Simulation summary

With LDA against the same mixture, we obtain for NbBe2B2 in I4/mmm (compare: mixture) a LDA energy relative to the mixture of competing phases of 7 meV/atom.
Calculations on cubic NiHg in Pm3̄m (compare: mixture) with LDA against the same mixture yield a LDA energy relative to the mixture of competing phases of 124 meV/atom.
With LDA against the same mixture, we obtain for FeNi2P2 in P-4m2 (compare: mixture) a LDA energy relative to the mixture of competing phases of 98 meV/atom.
Calculations on PbP2O7 in P212121 (compare: mixture) with LDA against the same mixture yield a LDA energy relative to the mixture of competing phases of 76 meV/atom.
With LDA against the same mixture, we obtain for cubic Mo₆IrSi in Pm3̄ (compare: mixture) a LDA energy relative to the mixture of competing phases of 28 meV/atom.
Calculations on fluorite-type CuAl₂ (compare: mixture) with LDA against the same mixture yield a LDA energy relative to the mixture of competing phases of -57 meV/atom.
With LDA against the same mixture, we obtain for KV3Sb5 in P6/mmm (compare: mixture) a LDA energy relative to the mixture of competing phases of -48 meV/atom.
Calculations on cubic Mg₆Ni₁₆P₇ in Fm3̄m (compare: mixture) with LDA against the same mixture yield a LDA energy relative to the mixture of competing phases of 2 meV/atom.
With LDA against the same mixture, we obtain for tetragonal Cr₅B₃ in I4/mcm (compare: mixture) a LDA energy relative to the mixture of competing phases of -23 meV/atom.
With LDA against the same mixture, we obtain for tetragonal Li₂Sn₅ in P4/mbm (compare: mixture) a LDA energy relative to the mixture of competing phases of -20 meV/atom.
Calculations on tetragonal Th₅SbTe₄ in I4/m (compare: mixture) with LDA against the same mixture yield a LDA energy relative to the mixture of competing phases of 80 meV/atom.
Calculations on Ag2PbBr4 in I4/mmm (compare: mixture) with LDA against the same mixture yield a LDA energy relative to the mixture of competing phases of 52 meV/atom.
Calculations on tetragonal PtO in P4₂/mmc (compare: mixture) with LDA against the same mixture yield a LDA energy relative to the mixture of competing phases of 171 meV/atom.
With LDA against the same mixture, we obtain for rhombohedral Dy₃BiGe₃S₁₂ in R3c (compare: mixture) a LDA energy relative to the mixture of competing phases of -19 meV/atom.
Calculations on TiPdSb in F-43m (compare: mixture) with LDA against the same mixture yield a LDA energy relative to the mixture of competing phases of 99 meV/atom.
With LDA against the same mixture, we obtain for Mg3Cu2Sn3 in Imm2 (compare: mixture) a LDA energy relative to the mixture of competing phases of 61 meV/atom.